{"formula": "amorphous InGaZnO4", "case": "In atom (with a share of the trapped electrons; neighbours O at 2.17, 2.28 and 2.34 Å; nearest metal In at 2.97 Å; 3.02 Å from the defect) at interstitial H (charge -1; as a hydroxyl; nearest metals Ga at 2.5 Å, Ga at 2.5 Å, Ga at 2.8 Å, Ga at 2.9 Å and In at 3.0 Å)", "xc": "r2SCAN meta-GGA", "remark": "not checked against measurements; a learned potential made the glass; metals trap two of the electrons, and in HSE06 such forms are almost never as stable as charge +1; includes a lasting rearrangement of the glass; without the cell's charged background, about 0.2 eV higher per unit of positive charge; with the core hole its sign may differ", "In 1s BE shift (initial state only) vs. mean In BE of the defect-free film [eV]": 0.52, "In 1s binding energy shift without final-state effects, relative to the same atom in the absence of the defect [eV]": 0.29}